Mo₂S₂SeTe (P3m1) by DFT (r2SCAN) => calculated direct gap Eg,dir 1.211 eV
zinc-blende SiGe by GFN1-xTB (tight binding) => calculated direct gap Eg,dir 1.854 eV